{"formula": "Zr2TiSnTe8", "sg": "P2/m", "case": "I substituting for Te (next to 1 Sn, 1 Ti and 1 Zr), 1 in 16", "xc": "r²SCAN+D3(BJ)", "density of states within about 0.4 eV of the Fermi level [states/eV per atom]": 0.352}